First-principles data

When GaIn₂N₆Sc₃ (P2/m, monoclinic) is calculated with r²SCAN (remark: doubtful: it includes the strain energy of another functional's geometry), the formation energy per atom is -1.06 eV/atom. We ran PBE+D3 on chalcopyrite AgInSe₂ (remark: doubtful: it includes the strain energy of another functional's geometry) and found that its formation energy per atom is -0.42 eV/atom. When AgInSe2 (I-42d) is measured, the formation enthalpy is -241.8 kJ/mol. When ClFK₂ (Pma2, orthorhombic) is calculated with PET-MAD-S 1.6 (machine-learned potential), the formation energy per atom is -2.51 eV/atom. We ran SevenNet-0 (machine-learned potential) on Pb₂S₂SeSn (P3m1, trigonal) and found that its formation energy per atom is -0.50 eV/atom. When Cr₂SiTe₆ (P3̄m1, trigonal) is calculated with vdW-DF-cx (remark: doubtful: it includes the strain energy of another functional's geometry), the formation energy per atom is -0.07 eV/atom. We ran rev-vdW-DF2 on a sheet of SnGeSSe (P21/m) (1 layer) and found that its formation energy per atom is -0.37 eV/atom. When 4H-SiC (P63mc) is calculated with r²SCAN, the formation energy per atom is -0.36 eV/atom. In the lab, it shows a formation enthalpy of -66.6 kJ/mol (4H). When AsIn₃PSb (Imm2, orthorhombic) is calculated with DFT-LDA, the formation energy per atom is -0.15 eV/atom. We ran GGA-PBEsol on Mn₂SSe (P3m1, trigonal) (remark: not the ground state; doubtful) and found that its formation energy per atom is -0.29 eV/atom. We ran GGA-PBE on wurtzite GaAs (P63mc) and found that its formation energy per atom is -0.34 eV/atom. In the lab, GaAs (F-43m) shows a formation enthalpy of -0.368 eV/atom (298 K). We ran SevenNet-l3i5+D3(BJ) (machine-learned potential) on HfSSe₅Sn₂ (Cm, monoclinic) and found that its formation energy per atom is -0.73 eV/atom. When HfNi₃Sn₃Zr₂ (Imm2, orthorhombic) is calculated with GGA-PBE, the formation energy per atom is -0.67 eV/atom. When Al₃Cu (C2/m, monoclinic) is calculated with PET-MAD-S 1.6 (machine-learned potential), the formation energy per atom is -0.06 eV/atom. When Ag2CS3 (Cmc21) is calculated with GGA-PBE, the formation energy per atom is 0.13 eV/atom. We ran MACE-MPA-0 (machine-learned potential) on SSe₂TeZn₄ (Pm, monoclinic) and found that its formation energy per atom is -0.65 eV/atom. When AlGa₄In₂Sb₇ (R3m, rhombohedral) is calculated with WC (remark: doubtful: it includes the strain energy of another functional's geometry), the formation energy per atom is -0.08 eV/atom. When a two-dimensional crystal of SbSe₄V (P2/m, monoclinic) (1L) is calculated with PBE+D3(BJ), the formation energy per atom is -0.27 eV/atom. When GeRuTi (P4/nmm, tetragonal) is calculated with PET-MAD-S 1.6 (machine-learned potential), the formation energy per atom is -0.61 eV/atom. We ran GGA-PBE on MoSi₈W₃ (Immm, orthorhombic) and found that its formation energy per atom is -0.38 eV/atom. We ran WC on AlO₁₄Sc₂Si₄Y (C2, monoclinic) (remark: doubtful: it includes the strain energy of another functional's geometry) and found that its formation energy per atom is -3.23 eV/atom. When KO₆ScSn₂ (Pmm2, orthorhombic) is calculated with SevenNet-0 (machine-learned potential), the formation energy per atom is -2.02 eV/atom. We ran GGA-PBE on B₂NbTi (Pmn2₁, orthorhombic) and found that its formation energy per atom is -0.83 eV/atom. We ran GGA-PBE on Si2GeN4 (P21/m) (remark: doubtful: it includes the strain energy of another functional's geometry) and found that its formation energy per atom is -0.65 eV/atom. We ran r²SCAN on majindeite (Mg₂Mo₃O₈) (remark: doubtful: it includes the strain energy of another functional's geometry) and found that its formation energy per atom is -2.42 eV/atom.